Computed values

cubic yttrium oxide [Ia-3], substitutional Ni on the Y site (NiY), charge -1, spin 1, on the Y site with 6 O at a mean 2.28 Å, about S6 symmetry, nucleus: Ni with 6 O at 2.24 Å, part of the defect and with the most spin | hybrid DFT (HSE06) (remark: transition-metal guests' couplings missed their lab check; the orbital term is left out, and may be large) | dipolar hyperfine parameter T for ⁶¹Ni (A<sub>∥</sub> = A<sub>iso</sub> + 2T): 8.48 MHz